Task: estimate the PBEsol result for CsRbK2Au2P2 (space group Pm) (remark: doubtful).
Answer: average electronic part of the relative permittivity 7.137 and directionally averaged long-wavelength refractive index 2.671

Q: What does PBEsol give for Sr2Hf2ZrO8 (space group C2/m)?
A: The average electronic part of the relative permittivity is 3.876 and the directionally averaged long-wavelength refractive index is 1.969.

Task: estimate the PBEsol result for CaTiN2 (space group P4/nmm) (remark: doubtful: two programs disagree under PBEsol).
Answer: average electronic part of the relative permittivity 10.46 and directionally averaged long-wavelength refractive index 3.235

Q: What does r2SCAN give for Ba4Si2Se7S (space group Pm)?
A: The average electronic part of the relative permittivity is 4.986 and the directionally averaged long-wavelength refractive index is 2.233.

Q: What does SOGGA give for SrTiP2O8 (space group C2/m)?
A: The average electronic part of the relative permittivity is 3.623 and the directionally averaged long-wavelength refractive index is 1.903.

Task: estimate the HLE16 result for Al2Se3 (space group Cc) (-1% (001) biaxial strain).
Answer: average electronic part of the relative permittivity 4.793 and directionally averaged long-wavelength refractive index 2.189

Task: estimate the PBEsol result for KTlZn2F6 (space group Fm-3m).
Answer: average electronic part of the relative permittivity 2.974, direction-averaged lattice contribution to the thermal conductivity at 300 K 1.559 W/mK, directionally averaged lattice thermal conductivity at 300 K without isotope scattering 1.563 W/mK, directionally averaged long-wavelength refractive index 1.724 and extraordinary minus ordinary refractive index 0.000

Q: What does AM05 give for SrCaAlNbO6 (space group F-43m)?
A: The average electronic part of the relative permittivity is 4.636, the directionally averaged long-wavelength refractive index is 2.153 and the extraordinary minus ordinary refractive index is 0.000.

Task: estimate the N12 result for Ba2CaSrTaNbO9 (space group P3m1).
Answer: average electronic part of the relative permittivity 4.264, directionally averaged long-wavelength refractive index 2.065 and extraordinary minus ordinary refractive index -0.084

Q: What does EV93 give for Sc2YAl2N5 (space group R3m) (remark: doubtful)?
A: The average electronic part of the relative permittivity is 9.265 and the directionally averaged long-wavelength refractive index is 3.044.

Q: What does r2SCAN+D4 give for CaGa2SiP4 (space group I-42m) (remark: doubtful)?
A: The average electronic part of the relative permittivity is 9.422 and the directionally averaged long-wavelength refractive index is 3.070.

Task: estimate the PBEsol result for ZnIn2S2Te2 (space group P1) (remark: doubtful).
Answer: average electronic part of the relative permittivity 8.749 and directionally averaged long-wavelength refractive index 2.958

Q: What does r2SCAN give for CsGaF4 (space group P4/mmm)?
A: The average electronic part of the relative permittivity is 2.266, the directionally averaged long-wavelength refractive index is 1.505 and the extraordinary minus ordinary refractive index is -0.014.

Task: estimate the PBEsol result for BaSr3Bi2In2S10 (space group Cm).
Answer: average electronic part of the relative permittivity 7.465 and directionally averaged long-wavelength refractive index 2.732

Task: estimate the LDA result for RbScO2 (space group I-42d) (at 3 GPa).
Answer: average electronic part of the relative permittivity 3.366, directionally averaged long-wavelength refractive index 1.835 and extraordinary minus ordinary refractive index -0.054

Q: What does r2SCAN+D4 give for SrCaSF2 (space group I4mm) ((1+1) SL)?
A: The average electronic part of the relative permittivity is 3.514, the directionally averaged long-wavelength refractive index is 1.874 and the extraordinary minus ordinary refractive index is -0.135.

Task: estimate the PBEsol result for Ga3AlPAs3 (space group Pmm2) (uniaxial [010] strain of -0.75%) (remark: doubtful).
Answer: average electronic part of the relative permittivity 11.83 and directionally averaged long-wavelength refractive index 3.440

Q: What does PBEsol give for Sr3CdIn6O12Te (space group R3m) (remark: doubtful)?
A: The average electronic part of the relative permittivity is 3.854 and the directionally averaged long-wavelength refractive index is 1.963.

Task: estimate the PBEsol result for ZnCdHfO4 (space group Amm2).
Answer: average electronic part of the relative permittivity 4.969 and directionally averaged long-wavelength refractive index 2.229

Task: estimate the r2SCAN result for Mg2Sc2N2SO (space group I4/mmm) (remark: doubtful: two programs disagree under PBEsol).
Answer: average electronic part of the relative permittivity 6.970 and directionally averaged long-wavelength refractive index 2.640

Q: What does r2SCAN+D3(BJ) give for KNaMg2P2 (space group P4mm)?
A: The average electronic part of the relative permittivity is 5.678, the directionally averaged long-wavelength refractive index is 2.383 and the extraordinary minus ordinary refractive index is -0.198.

Measurements on unstrained Bi2Se3 (R-3m) find an electronic permittivity of 29 (in the basal plane).
Task: estimate the PBEsol result for Bi2Se3 (space group P21/m) (-3% biaxial strain in the (100) plane) (remark: doubtful).
Answer: average electronic part of the relative permittivity 16.73 and directionally averaged long-wavelength refractive index 4.090

Task: estimate the PBEsol result for BaSrPtO3 (space group C2/m) (remark: doubtful).
Answer: average electronic part of the relative permittivity 6.343 and directionally averaged long-wavelength refractive index 2.518

Q: What does r2SCAN+D4 give for AgZn2GaS4 (space group I-42m)?
A: The average electronic part of the relative permittivity is 5.854, the directionally averaged long-wavelength refractive index is 2.420 and the extraordinary minus ordinary refractive index is -0.021.